Calculated properties

PBE0-D3(BJ) run on gas-phase reaction GeMe3(OiPr) → GeMe3 + OiPr finished: r(Ge-O), leaving ligand, reactant geometry = 1.789 Å, cumulative Wiberg-Mayer bond order of the leaving ligand to the remaining fragment = 0.76, relaxed force constant of the dissociating bond = 356 N/m, net Bader charge on the leaving group in the reactant = -0.67 e, ΔE_elec for dissociation into unrelaxed fragments = 396 kJ/mol
r2SCAN+rVV10 run on Cl adsorbed on clean NiAl(110), coverage 8.7 nm⁻², periodic surface cell, 0.92 nm² in area finished: mean QTAIM (Bader) atomic charge in the starting surface, surface Ni subsequently bonded to 1 added Cl = -1.81 e, average Bader charge on surface Ni atoms with 1 added Cl, after surface modification = -1.55 e, mean Ni–Al back-bond length before modification, for back bonds that stay intact, surface Ni bonded to 1 of the added Cl = 2.448 Å, mean bond distance from surface Ni carrying 1 added Cl to its back-bonded Al neighbors, intact bonds, after modification = 2.448 Å
r2SCAN-D4//ωB97X-D3(BJ) run on reaction TaOI2(g) + e⁻ → TaI2⁻(g) + O(g) (remark: not checked against measurements; a ground state's spin is unsure) finished: minimum energy thermochemically required for the reaction at 0 K = 6.75 eV
harmonic transition-state theory on r2SCAN+rVV10//rev-vdW-DF2 run on elementary step HN(CH3)2* → N(CH3)2* + H* at the Ni/Si-terminated (111) surface of NiSi (remark: the same calculation in rev-vdW-DF2 missed its lab check on barriers) finished: log10 of the rate constant of the forward reaction in s⁻¹ at 200 °C = 5.5, log10 of the rate constant of the forward reaction in s⁻¹ at 300 °C = 6.9, log10 of the rate constant of the forward reaction in s⁻¹ at 400 °C = 7.8, log10 of the reverse rate coefficient in s⁻¹ per surface site at 300 °C, for unit coverages of the reacting species = 1.8, log10 of the reaction probability per incident gas molecule at 300 °C = 0.0
PBEsol on HSE06 geometries run on alpha-quartz silica, pair made of the F interstitial and As incorporated on the Si sublattice, charge -1, spin 1/2, about C1 symmetry, nucleus: F with 1 As at 1.84 Å, part of the defect, 1.84 Å from the atom with the most spin (remark: this charge is never the stable one; in a test radical the isotropic part was over 25% off the all-electron value) finished: ¹⁹F isotropic hfc constant = 252 MHz, ¹⁹F axial hyperfine parameter (A∥ − a_iso)/2 = 160 MHz
LC-ωPBE-D3(BJ)/SMD//B3LYP-D4 run on Zr–O bond-breaking reaction in the etching of ZrO2 by aqueous HF2⁻ with NH4⁺, modeled by the Zr(OH)3-OZr(OH)3 cluster, microsolvated by 3 additional H2O, c(preassociated etchant) = 1 mol/L, entering ligand first adds to the metal center (remark: this method missed its lab check; rough, as its top isn't a saddle; the metal has fewer neighbors than in many solids, so may react far more easily than its film; the metal may hold too few waters; ωB97M-V's barriers on metals are below measured ones; forms with a further bridge, which can be much lower, were left out) finished: ΔG‡ at 25 °C (maximum rise in G from the reactants or any prior minimum) = 52.5 kJ/mol, decadic logarithm of the Eyring–Polanyi rate per bond in s⁻¹ at 25 °C with the pre-formed etchant complex at 1 mol dm⁻³ = 3.6
DFT-r2SCAN run on Cu interstitial in a-Ti42Si8N50, relaxed from the largest voids, site-averaged (remark: a learned potential made the glass) finished: Bader partial charge of copper at rest, not at the saddle point = 0.26 e, Bader volume of Cu at rest = 13.7 Å^3, local magnetic moment of Cu in the relaxed position = 0.0 μ_B, shortest interatomic distance from Cu after relaxation = 1.95 Å
rev-vdW-DF2 run on CH3I adsorbed on Si/Ti-terminated Ti5Si3(0001) (remark: this method missed its lab check on binding energies; the program warned about an electronic state; some starts fell apart, so it may be short-lived) finished: ΔG_ads (harmonic approximation, 200 °C, 10 Pa) = -0.15 eV, ΔG_ads (harmonic approximation, 300 °C, 10 Pa) = 0.07 eV, ΔG_ads (harmonic approximation, 400 °C, 10 Pa) = 0.28 eV
LAK on r2SCAN geometries run on amorphous In-Ga-Zn oxide (In:Ga:Zn = 3:2:1), O atom (bonded to 1 In and 2 Ga; to 1 In, 2 Ga and 1 Zn without the defect; 3.16 Å from the defect) at interstitial H (charge -1; as a hydroxyl; nearest metals Zn at 2.5 Å, Ga at 2.5 Å, In at 2.7 Å, In at 2.8 Å and Ga at 3.0 Å) (remark: such values missed their lab check; a learned potential made the glass; metals trap two of the electrons, and in HSE06 such forms are almost never as stable as charge +1) finished: ¹⁷O quadrupole coupling C_Q (eQV_zz/h) = 4.95 MHz
ωB97M-V/SMD//B3LYP-D4 run on oxidation of the Si-Si linkage in Si(OH)3-SiH3 (a molecular model of silicon) in aqueous media with H2O2 as the oxidant, oxidation via a stepwise pathway, no additional explicit solvent water, etchant at 1 M (remark: this method missed its lab check) finished: electronic energy ΔE of the prereaction complex referenced to the free reactants = -24.1 kJ/mol, electronic energy ΔE of transition state 1 (hydrogen transfer and Si–O bond formation) referenced to the free reactants = 76.4 kJ/mol, E_el(adduct intermediate) − E_el(separated reactants) = 25.8 kJ/mol, electronic energy of the second transition state relative to the separated reactants (Si-O forms, Si-Si breaks, O-O breaks and H transfer) = 54.8 kJ/mol, electronic energy of the post-reaction complex with respect to the separated reactants = -585.1 kJ/mol
ωB97M(2)//PBE0-D3(BJ) run on the gas-phase reaction GeCl3(StBu) → GeCl3(SH) + Me2C=CH2 (remark: not checked against measurements) finished: enthalpy of reaction at 298 K = 86.0 kJ/mol
r2SCAN+rVV10//rev-vdW-DF2 run on reaction AlH3I* + Cu* → AlH2I* + CuH* on Cu(111) (remark: the same calculation in rev-vdW-DF2 missed its lab check; a bond is so stretched that an adsorbate may be little more than its pieces) finished: barrier height from the separately adsorbed reactants = 0.18 eV
r2SCAN with semicore states run on amorphous In-Ga-Zn oxide (In:Ga:Zn = 1:3:2), In atom (bonded to 5 O at 2.07 to 2.23 Å), defect-free, quenched sample 7 (remark: such values missed their lab check, which had only other elements; a learned potential made the glass) finished: ¹¹⁵In nuclear quadrupole coupling constant (C_Q) = -243 MHz
LAK + Boltzmann transport with a constant mean free path run on cubic Ti-Rh compound TiRh3 [#221], cell and coordinates from the r²SCAN meta-GGA (remark: not checked against measurements) finished: transverse ordinary magnetoresistance Δρ/ρ_0 (three-axis mean, B × mean free path = 100 T·nm) = 0.31 %, transverse ordinary magnetoresistance Δρ/ρ_0 (three-axis mean, B × mean free path = 1000 T·nm) = 16 %, relative resistivity change from orbital motion in a longitudinal magnetic field, averaged over three axes at Bℓ = 100 T nm = 0.099 %, relative resistivity change from orbital motion in a longitudinal magnetic field, averaged over three axes at Bℓ = 1000 T nm = 3.3 %
DFT-r2SCAN run on normal Si–Si bond in the vicinity of the Si0.75Ge0.25(001)/SiO2 interface (Si0.75Ge0.25 at the in-plane lattice constant of Si), at a depth of 1.6 Å in the Si0.75Ge0.25 from interface 1, with 1 O + 3 Si as nearest neighbors (remark: one site in one model; the same calculation in HSE06 missed its lab check) finished: defect effective U parameter centered on charge state +1 = -0.77 eV
PBEsol (partly with r2SCAN force constants) + T-matrix and Boltzmann transport run on cubic magnesium oxide (MgO) [#225], Li incorporated on the Mg sublattice, N_defect = 1e20 cm^-3, charge state -1, free-carrier scattering omitted (remark: the same calculation in r2SCAN missed its lab check on dopants that give free carriers; the defect's scattering is probably a little low) finished: mean phonon relaxation rate due to defect scattering at 2 THz = 0.11 ns⁻¹, mean phonon relaxation rate due to defect scattering at 3 THz = 0.44 ns⁻¹, mean phonon relaxation rate due to defect scattering at 4 THz = 1.2 ns⁻¹, mean phonon relaxation rate due to defect scattering at 6 THz = 7.3 ns⁻¹, mean phonon relaxation rate due to defect scattering at 8 THz = 49 ns⁻¹, mean phonon relaxation rate due to defect scattering at 12 THz = 92 ns⁻¹
DFT-r2SCAN run on diamond-cubic Ge [Fd-3m], vacancy of Ge next to interstitial H, at the measured lattice, charge -3, C3v symmetry, local vibrational mode: the 2nd highest of 2, a bend or wag of H across its bond to Ge, 2-fold degenerate (remark: the cell may be too small; less sure, as it changed much in a smaller cell) finished: fraction of the mode's kinetic energy localized on the defect's H atom = 0.94, mode KE fraction on one Ge (1.54 Å from defect H) = 0.02
scalar-relativistic r2SCAN run on pair of neutral He and Bi atoms in vacuum, lowest state found, repulsive part of V(R), classical collision of moving He with stationary Bi, lab-frame projectile energy (remark: not checked against measurements) finished: S_n at 102 eV = 7.61 eV Å², S_n at 306 eV = 11.6 eV Å², S_n at 1019 eV = 16.4 eV Å², S_n at 3057 eV = 19.4 eV Å²
r2SCAN+rVV10 run on (001)-oriented polar orthorhombic Hf0.5Zr0.5O2 (space group Pca2_1) between short-circuited (110)-oriented tungsten electrodes, 8 cation planes thick, ordered alloy, bcc W strained to fit the film, abrupt single-domain model, polarization counted from cubic fluorite, with 1 O removed for each outermost cation at its top interface, polarized away from the top interface (remark: not checked against measurements; includes any change in the interface's reconstruction) finished: uncorrected reaction energy for oxygen loss from the stoichiometric interface, referred to O2 at 0 K = 4.51 eV per O removed
scalar-relativistic Hartree-Fock run on an isolated pair of neutral O and Co atoms, lowest electronic state found, relative to the separate atoms (remark: not checked against measurements) finished: interaction energy at a separation of 0.125 Å = 10456.7 eV, interaction energy at a separation of 0.15 Å = 7565.0 eV, interaction energy at a separation of 0.2 Å = 4289.1 eV, interaction energy at a separation of 0.25 Å = 2650.2 eV, interaction energy at a separation of 0.3 Å = 1759.1 eV, interaction energy at a separation of 0.35 Å = 1227.9 eV
r2SCAN on r2SCAN+rVV10 geometries run on bare (111)-oriented iridium surface, Hf atom (in HfI3; bonded to 3 I, and to 3 Ir of the surface) of reacted HfI4 (split into HfI3 (on Ir) and I (on Ir)), adsorbate coverage of 0.98 per nm² (remark: other products may be lower) finished: net Bader charge of the hafnium atom in the ground state = 1.79 e, Bader charge on Hf in the core-hole state, including the charge of the hole = 1.46 e, ΔN_Bader of the adsorbate (core-hole state minus ground state, overestimates charge transfer) = 1.16
PBEsol ΔSCF on r2SCAN+rVV10 geometries run on clean AlN(10-10) surface, surface Al atom (bonded to 3 N, and to N of the adsorbate; 0.1 Å below the adsorbate-free surface's top heavy atom) beside reacted SiMe3(NMe2) (split into C4H12NSi (on Al and N) and CH3 (on Al)), adsorbate coverage of 1.08 per nm² (remark: its lab check passed, but had no case like this; other products may be lower) finished: aluminum 2p3/2 core-electron binding energy shift (ΔCEBE) from the same level in the substrate = 0.08 eV
PBEsol + Boltzmann transport with a constant mean free path run on hexagonal rhenium boride Re7B3 [#186], cell and coordinates from the r²SCAN meta-GGA (remark: the same calculation in r2SCAN missed its lab check) finished: effective carrier density derived from the magnitude of the averaged Hall coefficient at 295 K = 16.3 ×10²² cm⁻³, Hall mobility per nm of mean free path at 295 K = 0.245 cm2/V·s
ωB97M-V//r2SCAN+rVV10 run on 2×1-reconstructed Si(100) with both atoms of each dimer terminated by one H apiece, reaction Si-H* + Hf(MeCp)2Me(OMe) → Si-Hf(MeCp)2Me* + MeOH (Hf(MeCp)2Me(OMe) = methoxo(methyl)bis(methylcyclopentadienyl)hafnium), 1.18 nm² of surface per supercell (remark: not checked against measurements) finished: reaction energy with the products still adsorbed, referenced to the separated reactants = 0.47 eV, reaction energy from the separated reactants to the separated products = 0.65 eV, energy of desorption of the volatile product = 0.18 eV